| crystal | case | theory | remark | result |
|---|---|---|---|---|
| amorphous ternary oxide containing indium and gallium in a mole ratio of 1 to 5 | Ga atom (bonded to 5 O; 3.87 Å from the defect) at an O vacancy holding two H (charge +2; as one H on metal and a hydroxyl; the missing O was bonded to 3 Ga; nearest metals Ga at 1.9 Å, Ga at 1.9 Å, Ga at 3.1 Å, Ga at 3.8 Å and Ga at 3.9 Å) | r2SCAN | such values missed their lab check; a learned potential made the glass | NQCC C_Q for Ga-71 -31.4 MHz; quadrupolar asymmetry 0.30 |
| amorphous In-Ga-Zn oxide (In:Ga:Zn = 1:4:1) | Ga atom (bonded to 4 O at 1.81 to 1.89 Å) (the 2nd highest in coupling of 4 such), defect-free, quenched sample 3 | r2SCAN | such values missed their lab check; a learned potential made the glass | NQCC C_Q for Ga-71 21.5 MHz; quadrupolar asymmetry 0.38 |
| amorphous ternary oxide containing indium and gallium in a mole ratio of 1 to 1 | Ga atom (bonded to 4 O; 3.92 Å from the defect) at an O vacancy holding two H (charge 0; as two H on metals; the missing O was bonded to 2 In and 2 Ga; nearest metals Ga at 2.2 Å, Ga at 2.2 Å, In at 2.3 Å, In at 2.8 Å and In at 3.4 Å) | LAK on r2SCAN geometries | such values missed their lab check; a learned potential made the glass | NQCC C_Q for Ga-71 23.4 MHz |
| amorphous Ga2O3 | Ga atom (bonded to 5 O at 1.87 to 2.25 Å), defect-free, quenched sample 5 | HSE06 on r2SCAN geometries | such values missed their lab check; a learned potential made the glass | NQCC C_Q for Ga-71 -15.8 MHz |
| low-density non-crystalline InGaZnO₄ (mass density 4.75 g/cm³) | Ga atom (bonded to 4 O; 1.93 Å from the defect) at an O vacancy with one H 4.3 Å away (charge +1; as H on metal; the missing O was bonded to 2 In and 1 Ga; the metals nearest to the vacant site are Ga at 1.9 Å, In at 2.4 Å, In at 2.9 Å, Zn at 3.3 Å and Zn at 4.0 Å) | LAK on r2SCAN geometries | such values missed their lab check; a learned potential made the glass | NQCC C_Q for Ga-71 20.6 MHz |
| amorphous indium gallium zinc oxide with an atomic ratio of In:Ga:Zn = 1:2:1 | Ga atom (bonded to 4 O at 1.83 to 1.90 Å), quenched structure 8, no defects | HSE06 on r2SCAN geometries | such values missed their lab check; a learned potential made the glass; the sign means little, as η is near 1 | NQCC C_Q for Ga-71 -19.2 MHz |
| amorphous ternary oxide containing indium and gallium in a mole ratio of 1 to 2 | Ga atom (bonded to 4 O; 3.13 Å from the defect) at an O vacancy (charge 0; the missing O was bonded to 3 Ga; nearest metals Ga at 1.6 Å, Ga at 1.7 Å, Ga at 2.3 Å, Ga at 2.9 Å and Ga at 3.1 Å) | r2SCAN | such values missed their lab check; a learned potential made the glass | NQCC C_Q for Ga-71 20.0 MHz; quadrupolar asymmetry 0.89 |
| amorphous Ga-Zn oxide (Ga:Zn = 5:1) | Ga atom (bonded to 4 O; 3.43 Å from the defect) at an O vacancy holding two H (charge +2; as one H on metal and a hydroxyl; the missing O was bonded to 3 Ga; nearest metals Ga at 1.8 Å, Ga at 1.8 Å, Ga at 2.5 Å, Ga at 3.3 Å and Ga at 3.4 Å) | LAK on r2SCAN geometries | such values missed their lab check; a learned potential made the glass; the sign means little, as η is near 1 | NQCC C_Q for Ga-71 16.7 MHz |
| amorphous indium gallium zinc oxide with an atomic ratio of In:Ga:Zn = 1:3:6 | Ga atom (bonded to 4 O; 3.76 Å from the defect) at an O vacancy holding one H (charge -1; as H on metal; the missing O was bonded to 1 Ga and 3 Zn; nearest metals Zn at 1.5 Å, Ga at 1.7 Å, Zn at 2.0 Å, Zn at 2.3 Å and Ga at 3.5 Å) | HSE06 on r2SCAN geometries | such values missed their lab check; a learned potential made the glass; metals trap two of the electrons, and in HSE06 such forms are almost never as stable as charge +1 | NQCC C_Q for Ga-71 20.3 MHz |
| amorphous ternary oxide containing gallium and zinc in a mole ratio of 2 to 1 | Ga atom (bonded to 5 O at 1.91 to 1.97 Å), quenched structure 4, no defects | r2SCAN | such values missed their lab check; a learned potential made the glass; the sign means little, as η is near 1 | NQCC C_Q for Ga-71 -12.7 MHz; quadrupolar asymmetry 0.96 |
| amorphous ternary oxide containing gallium and zinc in a mole ratio of 1 to 1 | Ga atom (with a share of the trapped electrons; neighbours O at 1.86, 1.91 and 1.91 Å; nearest metal Zn at 2.57 Å; 1.55 Å from the defect) at an O vacancy (charge 0; the missing O was bonded to 1 Ga and 2 Zn; nearest metals Ga at 1.5 Å, Zn at 1.6 Å, Zn at 1.7 Å, Zn at 3.5 Å and Zn at 3.6 Å) | HSE06 on r2SCAN geometries | such values missed their lab check; a learned potential made the glass | NQCC C_Q for Ga-71 -22.6 MHz; quadrupolar asymmetry 0.47 |
| amorphous Ga-Zn oxide (Ga:Zn = 1:2) | Ga atom (bonded to 4 O at 1.82 to 1.86 Å) (the higher in coupling of 2 such), defect-free, quenched sample 3 | r2SCAN | such values missed their lab check; a learned potential made the glass | NQCC C_Q for Ga-71 10.9 MHz; quadrupolar asymmetry 0.59 |
| amorphous indium gallium zinc oxide with an atomic ratio of In:Ga:Zn = 2:3:1 | Ga atom (bonded to 4 O; 2.99 Å from the defect) at interstitial H (charge +1; as a hydroxyl; nearest metals Ga at 2.3 Å, Ga at 2.6 Å, In at 2.6 Å, In at 3.0 Å and Ga at 3.0 Å) | LAK on r2SCAN geometries | such values missed their lab check; a learned potential made the glass; the sign means little, as η is near 1 | NQCC C_Q for Ga-71 8.1 MHz |
| amorphous In-Ga-Zn oxide (In:Ga:Zn = 3:2:1) | Ga atom (bonded to 4 O at 1.82 to 1.88 Å), defect-free, quenched sample 7 | r2SCAN | such values missed their lab check; a learned potential made the glass | NQCC C_Q for Ga-71 -20.8 MHz; quadrupolar asymmetry 0.17 |
| amorphous indium gallium zinc oxide with an atomic ratio of In:Ga:Zn = 2:1:3 | Ga atom (bonded to 4 O; 3.54 Å from the defect) at an O vacancy holding one H (charge -1; as H on metal; the missing O was bonded to 2 In and 2 Zn; nearest metals Zn at 1.8 Å, Zn at 1.9 Å, In at 2.4 Å, In at 3.1 Å and Zn at 3.5 Å) | LAK on r2SCAN geometries | such values missed their lab check; a learned potential made the glass; the structure isn't a minimum in HSE06; it may ionize in a larger cell; metals trap two of the electrons, and in HSE06 such forms are almost never as stable as charge +1 | NQCC C_Q for Ga-71 8.5 MHz |
| amorphous ternary oxide containing indium and gallium in a mole ratio of 3 to 1 | Ga atom (bonded to 4 O; 3.74 Å from the defect) at interstitial H (charge -1; as a hydroxyl; nearest metals In at 2.5 Å, In at 2.5 Å, In at 2.6 Å, In at 2.8 Å and In at 3.2 Å) | HSE06 on r2SCAN geometries | such values missed their lab check; a learned potential made the glass; metals trap two of the electrons, and in HSE06 such forms are almost never as stable as charge +1; includes a lasting rearrangement of the glass | NQCC C_Q for Ga-71 -17.9 MHz |
| amorphous ternary oxide containing gallium and zinc in a mole ratio of 1 to 5 | Ga atom (bonded to 4 O and 1 H; to 4 O without the defect; 1.72 Å from the defect) at interstitial H (charge -1; as H on metal; nearest metals Zn at 1.6 Å, Ga at 1.7 Å, Ga at 3.1 Å, Zn at 3.2 Å and Zn at 3.4 Å) | HSE06 on r2SCAN geometries | such values missed their lab check; a learned potential made the glass; usually not the lowest form at this charge | NQCC C_Q for Ga-71 8.7 MHz |
| amorphous indium gallium zinc oxide with an atomic ratio of In:Ga:Zn = 3:1:1 | Ga atom (bonded to 4 O; 3.70 Å from the defect) at interstitial H (charge -1; as H on metal; nearest metals Zn at 1.6 Å, In at 2.3 Å, In at 2.6 Å, Zn at 3.7 Å and Ga at 3.7 Å) | HSE06 on r2SCAN geometries | such values missed their lab check; a learned potential made the glass; usually not the lowest form at this charge; includes a lasting rearrangement of the glass | NQCC C_Q for Ga-71 -8.9 MHz |
| amorphous indium gallium zinc oxide with an atomic ratio of In:Ga:Zn = 1:3:2 | Ga atom (bonded to 4 O at 1.82 to 1.86 Å) (the highest in coupling of 3 such), quenched structure 8, no defects | HSE06 on r2SCAN geometries | such values missed their lab check; a learned potential made the glass | NQCC C_Q for Ga-71 16.5 MHz |
| amorphous indium gallium zinc oxide with an atomic ratio of In:Ga:Zn = 2:1:2 | Ga atom (bonded to 4 O; 3.96 Å from the defect) at an O vacancy holding one H (charge -1; as H on metal; the missing O was bonded to 2 In and 2 Zn; nearest metals In at 2.0 Å, Zn at 2.0 Å, In at 2.1 Å, Zn at 2.3 Å and Ga at 3.4 Å) | LAK on r2SCAN geometries | such values missed their lab check; a learned potential made the glass; it may ionize in a larger cell; metals trap two of the electrons, and in HSE06 such forms are almost never as stable as charge +1 | NQCC C_Q for Ga-71 -18.6 MHz |
| amorphous ternary oxide containing indium and gallium in a mole ratio of 2 to 1 | Ga atom (bonded to 5 O at 1.87 to 2.25 Å), quenched structure 3, no defects | HSE06 on r2SCAN geometries | such values missed their lab check; a learned potential made the glass | NQCC C_Q for Ga-71 16.0 MHz |